Within r2SCAN+U, by a search for non-collinear orders, Mg2VO3 in P-3m1 is found to have a net magnetic moment (non-collinear calculation) of 0.00 μB per formula unit.
Ni7B3 in P63mc was studied in r2SCAN, where its room-temperature resistivity equals 32.5 μΩ·cm.
Y2GeI2 in R-3m was studied in HSE06 (remark: with a gap too narrow to bar tunnelling), where its NMOS DIBL equals 71 mV/V and its subthreshold swing (SS) of the n-channel transistor equals 72 mV per decade.
Within Boltzmann equation in r2SCAN, triclinic PbBiVO5 in P-1 is found to have an average phonon linewidth-to-frequency ratio at 300 K from the Boltzmann transport equation with r2SCAN of 11.26 %.
Fe4Ir in I4/m was studied in r2SCAN, where its bulk modulus equals 206 GPa.
Within r2SCAN+rVV10, orthorhombic YGeTe4 in Cmc21 is found to have a bulk modulus of 24 GPa.
Within r2SCAN, orthorhombic Ti2B3 in Cmcm is found to have a transport spin polarization (negative if minority spins dominate) of 0.00 %, a minimum plasma frequency over all directions of 3.57 eV, a maximum plasma frequency over all directions of 4.62 eV, a ρλ figure of merit of 14.7 10⁻¹⁶ Ω m², a minimum ρλ over the transport axes of 10.6 10⁻¹⁶ Ω m² and a ρλ along the worst axis of 19.3 10⁻¹⁶ Ω m².
Within r2SCAN, kappa-Zr9W4Fe is found to have a crystallographic density Dx of 9.41 g/cm3, a decomposition energy ΔEd (compound minus competing phases) of 72 meV atom⁻¹, a cohesive energy Ec of 6.27 eV/atom and a Fermi-level density of states of 0.95 per eV per atom.
The (100) surface of Cd2ZrO4 in C2/m was studied in r2SCAN, where its ionization potential equals 5.97 eV.
orthorhombic Mg2ZnSe2S in Cmc21 was studied in r2SCAN, where its crystallographic density Dx equals 3.54 g/cm3, its decomposition energy ΔEd (compound minus competing phases) equals 29 meV atom⁻¹ and its cohesive energy Ec equals 3.45 eV/atom.
monoclinic Mg6Te5Se in C2/m was studied in HSE06, where its net spin moment equals 0.00 μ_B/atom.
tetragonal Ag2CuAsS4 in I-4 was studied in HSE06, where its theoretical Eg (direct) equals 1.34 eV.
orthorhombic LiCaBi in Pnma was studied in HSE06, where its atomic volume equals 26.0 Å³ per atom.
Within r2SCAN, orthorhombic BaPd2Sn in Pnma is found to have an atomic volume of 24.5 Å³ per atom.
Within r2SCAN, orthorhombic ZrTiC in Imma is found to have a logarithmic moment ω_log of the Eliashberg spectral function at the r2SCAN level of 28.3 meV and a λ⟨ω²⟩ (r2SCAN) of 258 meV².
PrGaTe2 in P21/m was studied in r2SCAN+rVV10, where its lattice thermal conductivity κa at 300 K from r2SCAN BTE calculations equals 1.15 W/m-K, its BTE-calculated b-direction phonon thermal conductivity κph at 300 K in r2SCAN equals 1.04 W/m-K, its κph ∥ c (300 K, BTE, r2SCAN) equals 1.22 W/m-K, its phonon MFP at 50% of cumulative κL at 300 K from the Boltzmann transport equation with r2SCAN equals 32.9 nm, its isotopically pure average lattice thermal conductivity at 300 K (r2SCAN, BTE) equals 1.14 W/m-K and its τ_4ph⁻¹/τ_tot⁻¹ for heat-carrying modes (r2SCAN-BTE, T = 300 K) equals 22.1 %.